Calculations on the Re-vacancy pair (ReTa–VTa) in WC-type TaN (most stable configuration on the diffusion path) with PBEsol (remark: not checked against measurements) yield a local magnetic moment on the solute atom of 0.0 Bohr magnetons and a total magnetization change on defect formation of 0.0 Bohr magnetons.